Calculated properties

With r2SCAN+rVV10, we obtain for the reaction Ru(tmm)(CO)3 → C7H5O3Ru* + H* (by C-H scission; Ru(tmm)(CO)3 = tricarbonyl(trimethylenemethane)ruthenium) at a full inhibitor layer of trimethylamine (bound by NMe3 → C3H8N* + ½ H2; 3.2 per nm²), less one molecule per cell, on bare Ru(0001) surface (1.57 nm² cell) (remark: other bonds change too) a Bader charge of the reacting Ru atom at the transition state of 0.09 e, a Bader charge of the reacting C atom at the transition state of -0.39 e and a Bader charge of the reacting H atom at the transition state of -0.07 e.